amorphous GaZnO_x (Ga/Zn = 1/2), Zn atom (bonded to 3 O; to 4 O without the defect; 2.28 Å from the defect) at an O vacancy holding two H (charge 0; as two H on metals; the missing O was bonded to 4 Zn; nearest metals Zn at 1.6 Å, Zn at 1.8 Å, Zn at 2.3 Å, Zn at 2.6 Å and Zn at 3.4 Å) by HSE06 on r²SCAN geometries (remark: such values missed their lab check; a learned potential made the glass) → ⁶⁷Zn NMR quadrupolar coupling parameter C_Q 46.3 MHz
amorphous In-Zn oxide (In:Zn = 1:2), Zn atom (bonded to 4 O; 2.50 Å from the defect) at interstitial H (charge -1; as H on metal; nearest metals Zn at 1.6 Å, Zn at 1.8 Å, Zn at 2.5 Å, In at 2.9 Å and Zn at 3.3 Å) by LAK on r²SCAN geometries (remark: such values missed their lab check; a learned potential made the glass; usually not the lowest form at this charge) → ⁶⁷Zn NMR quadrupolar coupling parameter C_Q 23.0 MHz
amorphous multicomponent oxide with In, Ga and Zn cations in a mole ratio of 1:1:4, Zn atom (bonded to 4 O; 3.87 Å from the defect) at an O vacancy (charge +2; the missing O was bonded to 2 In and 2 Zn; nearest metals Zn at 2.2 Å, Zn at 2.2 Å, Ga at 2.7 Å, In at 2.8 Å and In at 2.9 Å) by r2SCAN meta-GGA (remark: such values missed their lab check; a learned potential made the glass) → ⁶⁷Zn NMR quadrupolar coupling parameter C_Q 18.7 MHz, quadrupolar asymmetry parameter η<sub>Q</sub> 0.73
amorphous GaZnO_x (Ga/Zn = 1/1), Zn atom (bonded to 4 O at 1.86 to 2.11 Å), defect-free, quenched sample 4 by HSE06 on r²SCAN geometries (remark: such values missed their lab check; a learned potential made the glass) → ⁶⁷Zn NMR quadrupolar coupling parameter C_Q -33.9 MHz
amorphous form of InGaZnO<sub>4</sub>, Zn atom (bonded to 4 O; 2.23 Å from the defect) at an O vacancy with one H 4.2 Å away (charge -1; as H on metal; the missing O was bonded to 2 In, 1 Ga and 1 Zn; the metals nearest to the vacant site are In at 1.6 Å, In at 2.0 Å, Zn at 2.2 Å, Ga at 3.3 Å and Ga at 3.4 Å) by HSE06 on r²SCAN geometries (remark: such values missed their lab check; a learned potential made the glass; metals trap two of the electrons, and in HSE06 such forms are almost never as stable as charge +1; the sign means little, as η is near 1) → ⁶⁷Zn NMR quadrupolar coupling parameter C_Q 30.9 MHz
amorphous In-Zn oxide (In:Zn = 1:3), Zn atom (bonded to 4 O; 2.83 Å from the defect) at interstitial H (charge -1; as a hydroxyl; nearest metals In at 2.4 Å, In at 2.5 Å, Zn at 2.6 Å, Zn at 2.8 Å and In at 3.0 Å) by r2SCAN meta-GGA (remark: such values missed their lab check; a learned potential made the glass; it may ionize in a larger cell; metals trap two of the electrons, and in HSE06 such forms are almost never as stable as charge +1) → ⁶⁷Zn NMR quadrupolar coupling parameter C_Q 28.3 MHz, quadrupolar asymmetry parameter η<sub>Q</sub> 0.51
amorphous multicomponent oxide with In, Ga and Zn cations in a mole ratio of 1:1:2, Zn atom (bonded to 5 O at 1.93 to 2.16 Å), defect-free, quenched sample 8 by r2SCAN meta-GGA (remark: such values missed their lab check; a learned potential made the glass) → ⁶⁷Zn NMR quadrupolar coupling parameter C_Q 27.1 MHz, quadrupolar asymmetry parameter η<sub>Q</sub> 0.89
amorphous GaZnO_x (Ga/Zn = 1/5), Zn atom (bonded to 4 O; 2.63 Å from the defect) at interstitial H (charge -1; as a hydroxyl; nearest metals Zn at 2.5 Å, Zn at 2.5 Å, Zn at 2.6 Å, Zn at 2.6 Å and Zn at 2.9 Å) by HSE06 on r²SCAN geometries (remark: such values missed their lab check; a learned potential made the glass; it may ionize in a larger cell; metals trap two of the electrons, and in HSE06 such forms are almost never as stable as charge +1; includes a lasting rearrangement of the glass) → ⁶⁷Zn NMR quadrupolar coupling parameter C_Q 25.3 MHz
amorphous InZnO_x (In/Zn = 1/5), Zn atom (bonded to 4 O at 1.98 to 2.07 Å), defect-free, quenched sample 5 by HSE06 on r²SCAN geometries (remark: such values missed their lab check; a learned potential made the glass) → ⁶⁷Zn NMR quadrupolar coupling parameter C_Q 20.1 MHz
amorphous InZnO_x (In/Zn = 2/1), Zn atom (neighbours O at 1.90, 2.03 and 2.06 Å; H at 1.70 Å; nearest metal Zn at 2.83 Å; 1.7 Å from the defect) at two interstitial H from a split H2 (charge 0; as one H on metal and a hydroxyl; the metals nearest to either H are Zn at 1.7 Å, In at 2.1 Å, In at 2.6 Å, In at 2.8 Å and In at 2.9 Å) by LAK on r²SCAN geometries (remark: such values missed their lab check; a learned potential made the glass) → ⁶⁷Zn NMR quadrupolar coupling parameter C_Q -22.2 MHz, quadrupolar asymmetry parameter η<sub>Q</sub> 0.32
amorphous multicomponent oxide with In, Ga and Zn cations in a mole ratio of 2:1:3, Zn atom (bonded to 4 O; 3.12 Å from the defect) at an O vacancy (charge +2; the missing O was bonded to 2 In and 1 Zn; nearest metals Zn at 2.1 Å, In at 2.4 Å, In at 2.8 Å, Zn at 3.1 Å and Zn at 3.1 Å) by r2SCAN meta-GGA (remark: such values missed their lab check; a learned potential made the glass; includes a lasting rearrangement of the glass) → ⁶⁷Zn NMR quadrupolar coupling parameter C_Q 16.3 MHz, quadrupolar asymmetry parameter η<sub>Q</sub> 0.84
amorphous In-Ga-Zn oxide (In:Ga:Zn = 5:1:6), Zn atom (neighbours O at 1.97, 2.01 and 2.01 Å; H at 1.66 Å; nearest metal Zn at 2.85 Å; 1.66 Å from the defect) at an O vacancy holding two H (charge 0; as two H on metals; the missing O was bonded to 4 Zn; nearest metals Zn at 1.9 Å, Zn at 1.9 Å, Zn at 1.9 Å, Zn at 2.2 Å and Ga at 3.5 Å) by HSE06 on r²SCAN geometries (remark: such values missed their lab check; a learned potential made the glass) → ⁶⁷Zn NMR quadrupolar coupling parameter C_Q 33.7 MHz, quadrupolar asymmetry parameter η<sub>Q</sub> 0.34
amorphous GaZnO_x (Ga/Zn = 2/1), Zn atom (bonded to 4 O; 3.49 Å from the defect) at an O vacancy holding two H (charge 0; as two H on metals; the missing O was bonded to 3 Ga; nearest metals Ga at 1.8 Å, Ga at 2.1 Å, Ga at 2.2 Å, Zn at 3.4 Å and Ga at 3.5 Å) by r2SCAN meta-GGA (remark: such values missed their lab check; a learned potential made the glass) → ⁶⁷Zn NMR quadrupolar coupling parameter C_Q -15.6 MHz, quadrupolar asymmetry parameter η<sub>Q</sub> 0.39
amorphous multicomponent oxide with In, Ga and Zn cations in a mole ratio of 1:3:6, Zn atom (neighbours O at 1.98, 2.00 and 2.05 Å; H at 1.62 Å; nearest metal Zn at 3.00 Å; 1.62 Å from the defect) at an O vacancy with one H 2.9 Å away (charge -1; as H on metal; the missing O was bonded to 1 Ga and 2 Zn; the metals nearest to the vacant site are Ga at 1.5 Å, Zn at 1.7 Å, Zn at 1.8 Å, Zn at 2.7 Å and Ga at 3.3 Å) by LAK on r²SCAN geometries (remark: such values missed their lab check; a learned potential made the glass; metals trap two of the electrons, and in HSE06 such forms are almost never as stable as charge +1) → ⁶⁷Zn NMR quadrupolar coupling parameter C_Q 18.3 MHz, quadrupolar asymmetry parameter η<sub>Q</sub> 0.45
amorphous multicomponent oxide with In, Ga and Zn cations in a mole ratio of 1:3:2, Zn atom (bonded to 4 O; 2.75 Å from the defect) at interstitial H (charge -1; as a hydroxyl; nearest metals Ga at 2.4 Å, Ga at 2.7 Å, Ga at 2.7 Å, Zn at 2.7 Å and Zn at 2.7 Å) by HSE06 on r²SCAN geometries (remark: such values missed their lab check; a learned potential made the glass; metals trap two of the electrons, and in HSE06 such forms are almost never as stable as charge +1; includes a lasting rearrangement of the glass) → ⁶⁷Zn NMR quadrupolar coupling parameter C_Q 15.5 MHz